Computed values

Within rev-vdW-DF2, Mo((CH3)3CN)2(N(CH3)2)2 adsorbed on Mo(110) precovered with 5.7 CH3 per nm² (1.75 nm² cell) (remark: this method missed its lab check on clean surfaces) is found to have an adsorption energy E_ads (negative = bound) of -0.83 eV. Within optB88-vdW//rev-vdW-DF2, SiH4 adsorbed on Si-terminated tetragonal WSi2(112) precovered with 9.6 CO per nm² (slab cell with a surface area of 1.24 nm²) (remark: the same calculation in rev-vdW-DF2 missed its lab check on clean surfaces; the surface itself rearranges; the layer rearranges into a lower form than its reference; the layer has a lower arrangement that the search missed; the search may have missed a lower arrangement of the layer; may include a further rebuilding of the surface; the layer is metastable) is found to have an adsorption energy E_ads (negative = bound) of -0.26 eV and an adsorption energy difference from the bare surface (positive if weaker) of 0.02 eV. the WCl6/monoclinic HfO2(-111) adsorption system, bare surface (molecularly adsorbed at 0.76 per nm²) was studied in ωB97M-V//r2SCAN+rVV10 (remark: not checked against measurements; at best metastable, as a reacted form is lower in r2SCAN+rVV10; a bond of the surface opens), where its adsorption energy (negative if bound) equals -2.04 eV. C2H6/GaAs(110), clean surface (molecularly adsorbed at 0.74 per nm²) was studied in r2SCAN+rVV10 (remark: this method missed its lab check), where its adsorption energy (negative if bound) equals -0.28 eV.